Calculated properties

Compound & Symmetry & System & Functional & Remark & net μ_spin per cell [μB] & Maximum spin magnetic moment on a single atom [μB] \\
\hline
galena (PbS) & - & Mo_Pb, 1 out of 16 & DFT (r2SCAN) & doubtful: the moment doesn't fit the electron count, so bands are partly filled on this k-mesh & 3.557 & 2.558 \\
triclinic Cd2HgS3 & P1 & Cu_Hg, 1 out of 6 & DFT-PBEsol & doubtful & 0.338 & 0.104 \\
rhombohedral LiNbCl6 & R-3 & W_Nb, 1 out of 4 & TPSS & - & 1 & 0.697 \\
trigonal Li14P2N6O3 & P-3 & neutral Vac_Li (9-fold site), supercell of 25 atoms & DFT (r2SCAN) & - & 1 & 0.155 \\
15R-ZnS & R3m & Sb substituting for S (site 4 of 5), 20% Sb & DFT (r2SCAN) & doubtful & 0.306 & 0.130 \\
15R-SiC & R3m & Ag_Si (site 2 of 5), 1 out of 20 & hybrid DFT (HSE06) & doubtful & 0.500 & 0.128 \\
B-Nb2O5 & C2/c & Pb substituting for Nb, 1 in 8 & DFT-PBEsol & doubtful: the moment doesn't fit the electron count, so bands are partly filled on this k-mesh & 0.776 & 0.097 \\
ilmenite NiTiO3 & R-3 & Cu substituting for Ni, 25% Cu & WC & not the ground state; doubtful & 5 & 1.480 \\
Nb4Pt5Sn5 & P1 & Zn substituting for Pt (7-fold site), 1 in 10 & DFT (LDA) & doubtful: the moment doesn't fit the electron count, so bands are partly filled on this k-mesh & 0.547 & 0.131 \\
In6Al2P7Sb & R3m & Ru substituting for In (site 2 of 6), 1 in 18 & r2SCAN+rVV10 & doubtful: the moment doesn't fit the electron count, so bands are partly filled on this k-mesh & 1.25 & 0.571 \\
CaOCl & - & neutral Vac_Cl in a sheet, supercell of 24 atoms & r2SCAN+D3(BJ)-ATM & - & 1 & 0.496 \\
orthorhombic Cd2ZnS3 & Pmn21 & neutral Vac_Cd (site 2 of 2), supercell of 24 atoms & r2SCAN+rVV10 & doubtful: the moment doesn't fit the electron count, so bands are partly filled on this k-mesh & 1.556 & 0.273 \\
monoclinic CaVF5 & C2/c & Cl_F (site 3 of 3), 1 out of 20 & SCAN & - & 8 & 1.826 \\
orthorhombic CsNa2F3 & Immm & O_F (6-fold site), 1 out of 15 & DFT-PBEsol & - & 1 & 0.878 \\
monoclinic In4AlP4Sb & Cm & neutral Vac_In (site 1 of 4), supercell of 30 atoms & SCAN+rVV10 & doubtful: the moment doesn't fit the electron count, so bands are partly filled on this k-mesh & 1.667 & 0.250 \\
monoclinic TiMo3S2Te6 & Pm & Fe_Mo (next to 2 S and 4 Te), 1 out of 6 & hybrid DFT (HSE06) & - & 1.823 & 3.229 \\